First-principles data

WC run on cubic CsPbBr3 (space group Pm-3m) (remark: doubtful: it includes the strain energy of another functional's geometry) finished: total energy with respect to the Pnma structure = 28.29 meV/atom
DFT (r2SCAN) run on GeSe (space group F-43m) (remark: doubtful: it includes the strain energy of another functional's geometry) finished: total energy with respect to the Pnma structure = 330.1 meV/atom
PBE+D3(BJ) run on calcium fluoride (space group P4_2/mnm) finished: total energy with respect to the Pnma structure = 63.95 meV/atom
DFT (LDA) run on GeS (space group F-43m) finished: total energy with respect to the Pnma structure = 418.6 meV/atom
RPBE+D3 run on cubic BaCl2 (space group Fm-3m) (remark: doubtful: it includes the strain energy of another functional's geometry) finished: total energy with respect to the Pnma structure = -9.37 meV/atom
MACE-MPA-0 (machine-learned potential) run on potassium tantalate (space group Cmcm) (remark: doubtful) finished: total energy with respect to the Pnma structure = -53.49 meV/atom
DFT-PBE run on rutile titanium dioxide finished: total energy with respect to the Pnma structure = 20.92 meV/atom
PET-OMat-S (machine-learned potential) run on barium disilicide (space group P6/mmm) finished: total energy with respect to the Pnma structure = 15.74 meV/atom
DFT-PBEsol run on K2NiF4-type dicalcium silicate finished: total energy with respect to the Pnma structure = 115.8 meV/atom
DFT (r2SCAN) run on Mg2SiO4 (space group Pbam) finished: total energy with respect to the Pnma structure = 166.2 meV/atom
r2SCAN+rVV10 run on ferroelectric lithium tantalate (remark: doubtful: it includes the strain energy of another functional's geometry) finished: total energy with respect to the Pnma structure = -115.5 meV/atom
DFT-PBEsol run on zinc-blende tin monosulfide finished: total energy with respect to the Pnma structure = 370.5 meV/atom
PBEsol+D3(BJ) run on barium iodide (space group P-62m) finished: total energy with respect to the Pnma structure = -1.39 meV/atom
DFT-PBE run on palladium monosilicide (space group F-43m) (remark: doubtful: it includes the strain energy of another functional's geometry) finished: total energy with respect to the Pnma structure = 496.8 meV/atom
rSCAN run on Al2SiO5 (space group Cmcm) (remark: doubtful: it includes the strain energy of another functional's geometry) finished: total energy with respect to the Pnma structure = 104.5 meV/atom
DFT (LDA) run on cubic perovskite sodium antimonate (remark: doubtful: it includes the strain energy of another functional's geometry) finished: total energy with respect to the Pnma structure = 101.5 meV/atom